We ran DFT-r2SCAN on HfB12 (Fm-3m) (at 300 K) and found that its size of cubic forces relative to harmonic forces in per cent for classical thermal motion is 14, its percentage contribution of four-phonon processes to the scattering of heat-carrying phonons is 11 and its percentage of κ_lat carried by phonon coherences is 11.

We ran DFT-r2SCAN on Ca1 O5 Ti2 (Pmmn) (T = 300 K) and found that its size of cubic forces relative to harmonic forces in per cent for classical thermal motion is 15, its percentage contribution of four-phonon processes to the scattering of heat-carrying phonons is 7 and its percentage of κ_lat carried by phonon coherences is 7.

When B4 O7 Pb1 (Pmn21) (T = 300 K) is calculated with DFT-r2SCAN, the size of cubic forces relative to harmonic forces in per cent for classical thermal motion is 10, the percentage contribution of four-phonon processes to the scattering of heat-carrying phonons is 10 and the percentage of κ_lat carried by phonon coherences is 5.

When Ba1 Ca2 P1 Sb1 (P4mm) (T = 600 K) is calculated with r2SCAN+rVV10, the size of cubic forces relative to harmonic forces in per cent for classical thermal motion is 28, the percentage contribution of four-phonon processes to the scattering of heat-carrying phonons is 20 and the percentage of κ_lat carried by phonon coherences is 9.

We ran r2SCAN+U on braunite Mn7SiO12 (T = 600 K) and found that its size of cubic forces relative to harmonic forces in per cent for classical thermal motion is 20, its percentage contribution of four-phonon processes to the scattering of heat-carrying phonons is 17 and its percentage of κ_lat carried by phonon coherences is 54.

We ran DFT-r2SCAN on La2 Mn1 S6 Zr1 (P21/c) (T = 300 K) and found that its size of cubic forces relative to harmonic forces in per cent for classical thermal motion is 18, its percentage contribution of four-phonon processes to the scattering of heat-carrying phonons is 9 and its percentage of κ_lat carried by phonon coherences is 18.

When Ba3InCl3F6 (P63/m) (at 300 K) is calculated with DFT-r2SCAN, the size of cubic forces relative to harmonic forces in per cent for classical thermal motion is 22, the percentage contribution of four-phonon processes to the scattering of heat-carrying phonons is 9 and the percentage of κ_lat carried by phonon coherences is 19.

We ran DFT-r2SCAN on CuMg2(PO4)2 (P-1) (at 600 K) and found that its size of cubic forces relative to harmonic forces in per cent for classical thermal motion is 19, its percentage contribution of four-phonon processes to the scattering of heat-carrying phonons is 11 and its percentage of κ_lat carried by phonon coherences is 9.

When Ba2 Co1 In1 O5 (P21) (T = 300 K) is calculated with r2SCAN+U, the size of cubic forces relative to harmonic forces in per cent for classical thermal motion is 21, the percentage contribution of four-phonon processes to the scattering of heat-carrying phonons is 5 and the percentage of κ_lat carried by phonon coherences is 12.

When La4Co3MnO12 (P-1) (at 300 K) is calculated with r2SCAN+U, the size of cubic forces relative to harmonic forces in per cent for classical thermal motion is 15, the percentage contribution of four-phonon processes to the scattering of heat-carrying phonons is 5 and the percentage of κ_lat carried by phonon coherences is 15.

We ran DFT-r2SCAN on O1 Zn1 (T = 300 K) and found that its size of cubic forces relative to harmonic forces in per cent for classical thermal motion is 22, its percentage contribution of four-phonon processes to the scattering of heat-carrying phonons is 14 and its percentage of κ_lat carried by phonon coherences is 0.00.

We ran DFT-r2SCAN on Au1 S2 Sc1 (R-3m) (T = 300 K) and found that its size of cubic forces relative to harmonic forces in per cent for classical thermal motion is 21, its percentage contribution of four-phonon processes to the scattering of heat-carrying phonons is 13 and its percentage of κ_lat carried by phonon coherences is 1.